Calculations on an added S atom (bonded to 1 Ga at 2.28 Å and 1 In at 2.46 Å with an angle of 110°; 1.0 Å into the In0.5Ga0.5As from the interface) at an As dangling bond (backed by one As, one Ga and one In) with S in place of the As (charge -2; 1.0 Å into the In0.5Ga0.5As from the interface) in a stack of Al2O3 film on the As-terminated In0.5Ga0.5As(001) substrate with r2SCAN ΔSCF on HSE06 geometries (remark: atoms' shifts narrowly missed their lab check; one small model of the interface; the alloy is an ordered stand-in; includes a wider rearrangement of the stack) yield a sulfur 2p3/2 core-electron binding energy (ref. In0.5Ga0.5As VBM, single-line experimental calibration) of 160.22 eV.
Calculations on the vacancy-H pair (V_Zr–H_i) in zircon-type ZrSiO4 (charge -3, C1 symmetry) with HSE06 at r2SCAN's lattice yield a d(H–O) at the defect of 0.971 Å and a H···O distance from the defect H atom to the nearest acceptor it points toward of 2.156 Å.
With r2SCAN meta-GGA, we obtain for one additional C atom incorporated in an amorphous W36Si14N50 matrix (mean over cells, without zero-point energy) (remark: not checked against measurements; a cell of the glass isn't fully settled; the settled glass's own saddles weren't calculated, which makes the barrier unsure; the glass itself settled at a saddle, which makes this unsure; leaves out a cell with no converged saddle; for H in metallic glasses such barriers are mostly above the measured ones; a learned potential made the glass) a permeation barrier per C atom with respect to diamond of 3.33 eV.
Calculations on the wet chemical oxidation of the Si-Ge bond in SiGe (cluster model Si(GeH3)3-GeH3) by ClO⁻ in water (3 further explicit waters, etchant at 1 mol/L, one-step oxidation) with PBE0-D3(BJ)/SMD//B3LYP-D4 (remark: this method missed its lab check; the change with temperature is unreliable; only the oxidant's O transfer was searched, and its Cl transfer may be much faster; ωB97M-V's barriers for Ge and SiGe are far above those from measured etch rates) yield a decadic logarithm of the Eyring–Polanyi rate per bond in s⁻¹ at 80 °C with etchant at 1 mol dm⁻³ of 1.2.
Calculations on O-site C (C_O) in wurtzite ZnO [P63mc] (net spin 0 μB at charge +6 and 1 μB at charge +5, in a metastable form at charge +6) with HISS (remark: one charge is never the lowest (negative U); an unsure charge correction; from an extrapolated curve; such values missed their lab check) yield a lattice relaxation energy in charge state +5, starting from the relaxed structure of charge state +6 of 1.34 eV.
Calculations on the reaction Zr* + 4 iPrOH(g) → Zr vacancy holding 4 H + Zr(OiPr)4(g) at a top Zr atom (originally bonded to 6 O) on clean m-ZrO2(-111) (1.33 nm² cell) with HSE06-D3(BJ)//r2SCAN+rVV10 (remark: r2SCAN+rVV10 missed its lab check on which materials etch; the last uptake includes an O atom's return to its site) yield an overall reaction energy per removed atom of -0.48 eV.
Calculations on a surface Hf atom (bonded to 5 O and F, and to 2 F of the adsorbate; 1.4 Å below the adsorbate-free surface's top heavy atom) beside reacted F2 (split into 2 × F (on Hf)) on fluorinated monoclinic HfO2(001), with 7.6 bridging F per nm² (coverage 0.95 per nm²) with r2SCAN ΔSCF on r2SCAN+rVV10 geometries (remark: its lab check passed, but had no case like this; one of several forms of this termination; the surface is metastable, as it has a lower form; its calibration, in a metal, may not carry over; other products may be lower; less sure for a transition metal in a compound) yield a Hf 4f7/2 binding energy (referenced to the vacuum level of the adsorbate-free surface, calibrated to one measured line) of 22.75 eV.
Calculations on the Y-Y pair (Y_Hf–Y_Hf) in HfSiO4 [I41/amd] (charge 0, spin 1, about C2h symmetry, nucleus: O with 1 Si at 1.61 Å, 1 Y at 2.20 Å and 1 Hf at 2.23 Å, 2.91 Å from the atom with the most spin, mean of 4 alike) with r2SCAN on HSE06 geometries (remark: the sign means little, as η is near 1) yield a nuclear quadrupole coupling constant of ¹⁷O of 2.16 MHz.
Calculations on a 2-atom Mo cluster on bare monoclinic ZrO2(-111) (lowest form found, unreacted with the surface) with r2SCAN+rVV10 (remark: this method missed its lab check) yield a ΔE per atom relative to bulk metal of 3.31 eV and a cohesive energy per atom of the adsorbed cluster, including its bonding to the surface, vs. free atoms (positive = bound) of 2.68 eV.
Calculations on a free-standing 0.64 nm diameter [100] nanowire of Ni2Si [Pnma] (15 atoms per repeat, as Ni10Si5) with PBEsol on rescaled r2SCAN geometries (remark: not checked against measurements; partly reconstructed from the ideal cut) yield an E − E_bulk per atom at 0 K of 1.091 eV per atom and a (E − E_bulk)/A at 0 K (A the nominal surface area) of 2.64 J m⁻².
Calculations on oxygen in-diffusion at the stepped Rh(211) surface (the most weakly bound atom of an adsorbed layer of 9.9 O atoms/nm² (7 per cell), with the others left on the surface, from its most stable site on the surface to that up to 2.15 Å deep) with rev-vdW-DF2 (remark: not checked against measurements; rough, as the saddle is mainly a motion of other atoms; the saddle leads to a state with another adatom moved) yield a barrier zero-point correction ΔZPE of -0.02 eV and a prefactor of the rate constant at 300 °C of 6.8e+12 s⁻¹.
Calculations on Hf(NH3)I4* → Hf(NH2)(HI)I3* on Hf/N-terminated HfN(100) with optB88-vdW//rev-vdW-DF2 (remark: this method puts whole depositions too far uphill) yield an energy of reaction with all species adsorbed separately of 1.32 eV.
Calculations on the Be-O pair (Be_In–O_P) in ZB InP (charge +2, Cs symmetry, local vibrational mode: the 2nd highest of 8 found about its light atoms) with r2SCAN meta-GGA yield a mode frequency (harmonic) of 796 cm⁻¹, a harmonic wavenumber for a supercell of 64 lattice sites with single-k-point sampling of 795 cm⁻¹ and a harmonic vibrational frequency with ¹⁸O substituted for ¹⁶O at the defect O atom of 783 cm⁻¹.
With rev-vdW-DF2, we obtain for TiCl4 adsorbed on the H-precovered Si-terminated C54-TiSi2(111) surface (17.6 H/nm²) (1.36 nm² cell) (remark: this method missed its lab check on clean surfaces; the surface itself rearranges; the layer has a lower arrangement that the search missed; the search may have missed a lower arrangement of the layer; may include a further rebuilding of the surface) an adsorption energy, with more negative values meaning stronger binding of -0.42 eV.
With r2SCAN ΔSCF, we obtain for the metal atom (of those within 4 Å) whose 1s level changes most at an O vacancy (charge +2) in amorphous InGaZnO_x (In/Ga/Zn molar ratio 3/1/2) (remark: not checked against measurements; a learned potential made the glass; without the cell's charged background, about 0.2 eV higher per unit of positive charge; some sites aren't minima in HSE06; some sites include a lasting rearrangement of the glass) an avg. ΔBE(In 3d) (17 In sites, vs. mean In BE of the defect-free film) of 0.44 eV, an In 3d XPS binding-energy shift from the element's average in the defect-free film (lowest of 17 sites occupied by In) of -0.03 eV, a maximum ΔEB(In 3d) over 17 In-occupied sites, referenced to the mean for In in the defect-free film of 0.84 eV and an avg. ΔBE(In 3d) (11 sites bonded to 5 O, vs. mean In BE of the defect-free film) of 0.40 eV.
With rev-vdW-DF2, we obtain for an ordered monolayer of the carboxylic acid C11H5F17O2 (R-COOH → RCOO* + H*, R = 1H,1H,2H,2H-perfluorodecyl, H* on a surface anion) on bare GaN(10-10) surface (remark: this kind of calculation missed its lab check) a surface coverage that minimizes the energy per molecule (out of 2.03, 2.43 and 3.04) of 3.04 molecules/nm².
Calculations on an isolated 0.69 nm thick (100) slab of NbAs [I41md] (4 atomic layers, with 2.4 N atoms/nm² adsorbed in an ordered layer on the top face) with RPBE on rescaled r2SCAN geometries (remark: functionals differ widely on its moments) yield a maximum atomic magnetic moment of 0.09 Bohr magnetons, a lowest site magnetic moment (largest moment taken as positive) of 0.00 Bohr magnetons and a Σμ_i over all atoms in the 17-atom cell of 0.23 Bohr magnetons.
With r2SCAN meta-GGA, we obtain for tetragonal (P42/nmc) Hf0.5Zr0.5O2:Sc with Sc at a cation-site fraction of 12.5% and compensating V_O at an O-site fraction of 3.12% (clamped to the polar phase's (111) plane at 0% biaxial strain, in its own lowest orientation, one quasi-random Hf14Zr14Sc4O62 cell) (remark: the same calculation in r2SCAN+rVV10 missed its lab check) a total energy relative to the ferroelectric orthorhombic (Pca2_1) film of 11.7 meV per formula unit.
Calculations on the reaction Ru(chd)(CO)3* → Ru(CO)3* + chd* on Ru(10-15) precovered with 5.9 CO per nm² (1.69 nm² cell, chd: 1,3-cyclohexadiene) with r2SCAN+rVV10//rev-vdW-DF2 (remark: the same calculation in rev-vdW-DF2 missed its lab check on clean surfaces' barriers; the barrier may be far too high, as the path may not begin at the reactant's lowest pose; any barrier to entering the layer is left out; DFT didn't follow the whole path) yield a transition-state energy relative to the gas-phase reactant of -3.28 eV.
With transition-state theory on HSE06-D3(BJ)//r2SCAN+rVV10, we obtain for the reaction O-SiH3* + H2O2 → O-SiH2(OH)* + H2O (oxidant's insertion; following O-H* + SiH3(NiPr2) → O-SiH3* + HNiPr2; the grafted Si is bonded to one O of the surface) on α-cristobalite SiO2(101) with 4.9 single silanols per nm² (1.63 nm² cell) (remark: not checked against measurements) a log10 k_ads→TS (k in s⁻¹) at 100 °C of -2.4 and a log10 k_ads→TS (k in s⁻¹) at 200 °C of 0.5.
With DD-r2SCAN, we obtain for the Hf-Zr pair (Hf_Al–Zr_Al) in sapphire (Al2O3) (in its lowest form at each charge) (remark: the supercell may bias an open shell's anisotropy; not checked against measurements) a lowest principal elastic dipole moment at charge -1 and EF = Ev (positive sign: defect expands the lattice) of 33.1 eV, an intermediate principal component of the defect elastic dipole in charge state -1, Fermi energy at the valence-band maximum, positive for a defect that expands the host of 44.8 eV and a highest principal component of the elastic dipole tensor, P_max (charge state -1, Fermi level at the valence band maximum, positive for expansion of the host) of 56.9 eV.
With HSE06 on r2SCAN geometries, we obtain for a Ga atom (neighbours O at 1.84, 1.85, 1.86 and 1.92 Å; nearest metal Zn at 2.82 Å; 4.86 Å from the defect) at an O vacancy with one H 3.6 Å away (charge 0; as H on metal; the missing O was bonded to 1 Ga and 3 Zn; the metals nearest to the vacant site are Zn at 1.4 Å, Ga at 1.8 Å, Ga at 3.2 Å, Zn at 3.4 Å and Ga at 3.6 Å) in amorphous InGaZnO_x (In/Ga/Zn molar ratio 1/3/2) (remark: a learned potential made the glass; this form is never the stable one in HSE06) a s-channel spin population in the atom's projector augmented-wave sphere of 0.004 electrons, a np↑ − np↓ within the atomic PAW sphere of 0.004 electrons and a d-orbital spin population in the atom's PAW sphere of 0.001 electrons.
Calculations on Tl-doped 4H-SiC (P6₃mc, 1.56% of C sites substituted, 7.6×10²⁰ cm⁻³) (periodic array of neutral dopants, site beside 4 Si (hexagonal), at the undoped r2SCAN lattice, site symmetry 3m, no spin-orbit coupling) with TASK on r2SCAN geometries (remark: not checked against measurements; another form is close in energy, and other methods may prefer it; one dopant per cell can't show mixed charge states) yield a free carriers per dopant in the host bands of 0.00.
With r2SCAN meta-GGA, we obtain for an O atom (bonded to 4 In; 3.74 Å from the defect) at an O vacancy with one H 2.6 Å away (charge -1; as H on metal; the missing O was bonded to 3 In; the metals nearest to the vacant site are In at 1.6 Å, In at 2.2 Å, In at 2.5 Å, In at 2.8 Å and Ga at 3.0 Å) in amorphous In-Ga oxide (In:Ga = 3:1) (remark: such values missed their lab check; a learned potential made the glass; it may ionize in a larger cell; metals trap two of the electrons, and in HSE06 such forms are almost never as stable as charge +1) a nuclear quadrupole coupling constant C_Q of ¹⁷O of 2.45 MHz and a quadrupolar asymmetry of 0.12.